Tl2Ca2O5 (space group No. 63) / PBE / volume: 14.5 Å³ per atom
CaMnBr4 (space group No. 43) / r2SCAN+U+rVV10 / formation energy: -1.74 eV per atom
LiAcTeF2 (space group No. 160) / r2SCAN / electronic permittivity by r2SCAN: 4.37
MnPtCl6 (space group No. 225) / r2SCAN / formation energy: -0.76 eV per atom
Cs2Cu4ClF11 (space group No. 13) / r2SCAN / largest altermagnetic splitting: 0.10 eV / mean altermagnetic splitting: 0.018 eV / lead of the best altermagnetic order over the best other: 7.1 meV per magnetic atom
ilmenite-type lithium metaarsenate / r2SCAN+rVV10 / density: 4.61 g/cm³ / energy above competing phases: -55 meV/atom / cohesive energy: 4.42 eV/atom; vs lab value: LiAsO3 (C2/c): density = 3.66 g/cm³ (single crystal, pycnometry)
K2AuSb (space group No. 63) / r2SCAN / density: 4.85 g/cm³ / energy above competing phases: -42 meV/atom / cohesive energy: 2.54 eV/atom
BaAg2Al2 (space group I4/mmm) / PBE / formation energy: -0.23 eV per atom